Computed values

- AlH3(N(CH3)3) adsorbed on Ir(111) precovered with 6.8 Cl per nm², 1.03 nm² cell: rev-vdW-DF2 (remark: an adsorbed state may be short-lived; it may split as it lands) q$_{Bader}$(ads) 1.54 e, Δφ on adsorption -1.43 eV, highest harmonic wavenumber of the adsorbate 3058 cm^-1
- CO adsorbed on Si-terminated Mo3Si(110) precovered with 3.0 CO per nm², 1.35 nm² cell: rev-vdW-DF2 q$_{Bader}$(ads) -0.31 e, Δφ on adsorption 0.10 eV, highest harmonic wavenumber of the adsorbate 1957 cm^-1
- CH$_4$/SrO-terminated tetragonal SrTiO$_3$(001) (clean), associative (non-dissociative) adsorption at 0.83 nm⁻²: r2SCAN+rVV10 (remark: the real surface's reconstruction is left out) total Bader charge summed over the adsorbate atoms, net of nuclear charge -0.02 e, ΔE$_{vac}$ on adsorption -0.03 eV
- Ru(PF$_3$)$_4$ on Al/Ru-terminated RuAl(110): rev-vdW-DF2 (remark: some starts fell apart, so it may be short-lived) q$_{Bader}$(ads) -0.93 e, work function shift on adsorption at 1 adsorbate per 1.77 nm² 0.56 eV, highest harmonic wavenumber of the adsorbate 872 cm^-1
- Zr(CH3)Cp2 adsorbed on Al-terminated D023-ZrAl3(110): rev-vdW-DF2 q$_{Bader}$(ads) -0.18 e, work function shift on adsorption at 1 adsorbate per 2.45 nm² -0.62 eV, highest harmonic wavenumber of the adsorbate 3151 cm^-1
- adsorbed CH$_3$N(CH$_2$)CH$_2$CH$_2$N(CH$_3$)CH$_3$ on CoAl(110) (mixed Al/Co termination, AlCl precoverage 4.4 nm⁻²), 0.91 nm² surface supercell: rev-vdW-DF2 q$_{Bader}$(ads) -0.53 e, Δφ on adsorption -1.10 eV, highest harmonic wavenumber of the adsorbate 3038 cm^-1
- CHCHCCCHCHCC adsorbate on Rh(100): rev-vdW-DF2 q$_{Bader}$(ads) -0.97 e, work function shift on adsorption at 1 adsorbate per 1.16 nm² -0.70 eV, highest harmonic wavenumber of the adsorbate 3078 cm^-1
- SiH$_3$CH$_3$ adsorbed on Co/Si-terminated CoSi(100) precovered with 0.6 iPr-dad per nm², 1.56 nm² cell, iPr-dad: 1,4-diisopropyl-1,4-diazabutadiene: rev-vdW-DF2 (remark: an adsorbed state may be short-lived; it may split as it lands) q$_{Bader}$(ads) -0.07 e, Δφ on adsorption 0.03 eV, highest harmonic wavenumber of the adsorbate 3014 cm^-1
- SiH3SiH2 adsorbed on Si-terminated tetragonal WSi2(112) precovered with 4.8 CH3 per nm², 1.24 nm² cell: rev-vdW-DF2 (remark: the layer rearranges into a higher form than its reference, and a lower one may exist) q$_{Bader}$(ads) -0.38 e, Δφ on adsorption 0.08 eV, highest harmonic wavenumber of the adsorbate 2186 cm^-1
- AlI$_3$ adsorbate on the Al termination of Al$_3$Ti(110) with an existing CH$_3$ adlayer (8.6 CH$_3$ nm⁻²), 1.4 nm² surface supercell: rev-vdW-DF2 (remark: the layer has a lower arrangement that the search missed; the layer is metastable) q$_{Bader}$(ads) 0.03 e, Δφ on adsorption 0.95 eV, highest harmonic wavenumber of the adsorbate 362 cm^-1
- SiCl$_2$ on the Mo/Si-terminated (110) surface of tetragonal MoSi$_2$: rev-vdW-DF2 q$_{Bader}$(ads) -0.53 e
- AlH3(N(CH3)3) adsorbed on Al/Ni-terminated NiAl(110) precovered with 2.4 dmap per nm², 1.64 nm² cell, dmap: 1-dimethylamino-2-propoxide: rev-vdW-DF2 (remark: the layer has a lower arrangement that the search missed) q$_{Bader}$(ads) 0.37 e, Δφ on adsorption 0.14 eV, highest harmonic wavenumber of the adsorbate 3073 cm^-1
- Al(C2H5)(acac) adsorbed on Al/Cu-terminated η2-CuAl(001) (axes b < c < a), acac: acetylacetonate: rev-vdW-DF2 q$_{Bader}$(ads) -1.06 e, work function shift on adsorption at 1 adsorbate per 1.48 nm² -0.25 eV, highest harmonic wavenumber of the adsorbate 3064 cm^-1
- HNMe2 adsorbed on bare Au(111), coverage 0.86 per nm², intact: r2SCAN+rVV10 (remark: the real surface's reconstruction is left out) total Bader charge summed over the adsorbate atoms, net of nuclear charge 0.17 e, ΔΦ -0.94 eV
- Si2H6 adsorbed on Ru/Si-terminated CsCl-type RuSi(110) precovered with 6.2 CO per nm², 0.97 nm² surface supercell: rev-vdW-DF2 (remark: an adsorbate has partly split; an adsorbed state may be short-lived; it may split as it lands) q$_{Bader}$(ads) 0.23 e, Δφ on adsorption -0.29 eV, highest harmonic wavenumber of the adsorbate 2160 cm^-1
- NH2 adsorbed on Mo(321) precovered with 2.4 (Cp) per nm², 1.67 nm² cell: rev-vdW-DF2 (remark: the layer rearranges into a lower form than its reference) q$_{Bader}$(ads) -0.53 e, Δφ on adsorption -0.10 eV, highest harmonic wavenumber of the adsorbate 3407 cm^-1